Calculated properties

Calculations on Mn3Ir (Pm-3n, #223) with PBEsol+DMFT (remark: not the ground state) yield a computed bandgap energy of 0.00 eV. Experiment gives Mn3Ir (L12 (AuCu3 type), Pm-3m) a band gap of 0 eV (metallic, no gap).